DFT results

## V3N2 (space group R-3c)
HISS results
electronic density of states near the Fermi level (within about 0.4 eV): 0.444 states/eV per atom

## tetragonal Al2Rh3W (space group P4/mmm, tetragonal)
LDA results
V/N: 13.3 Å³/atom

## stannite CdCu2GeS4 (1 0 0), d_slab = 5.5 Å
SG4 results
VBM depth below vacuum: 5.34 eV

## trigonal Pd2HfTe6 (space group P-3m1, trigonal), point defect Mo_{Pd}, 1/8 substitution
r²SCAN+D3(BJ) results
substitutional energy: 0.93 eV

## monoclinic InSbS4 (space group P2/m, monoclinic), ultrathin sheet, 2-layer stack
r²SCAN-L results
conduction band minimum below the vacuum level: 5.88 eV

## monoclinic GaAlS2I2 (space group Pc, monoclinic)
LDA results
hole effective mass (harmonic mean over directions): 0.792 m0

## rocksaline MoMgN2, point defect Hf_{Mo}, 25% Hf-doped
TASK results
calculated electronic gap between occupied and empty levels: 0.000 eV

## rhombohedral Pt3PdTe3Se5 (space group R3, rhombohedral)
PBEsol results
enthalpy of mixing ΔH_mix from the R-3 end members PdPt3Se8 and PdPt3Te8: -0.363 meV/atom
VRH Poisson's ratio: 0.370
vL (polycrystal): 4.002 km s⁻¹
polycrystalline transverse sound velocity: 1.820 km s⁻¹
elastic-constant Debye temperature TD: 221.6 K